Calculated properties

According to r²SCAN+rVV10, monoclinic (P21/c) ZrO2 (clamped to the polar phase's (101) plane at +2% biaxial strain, in its own lowest orientation) has a mean net Bader charge of Zr of 2.68 e and a mean net Bader charge of O of -1.34 e.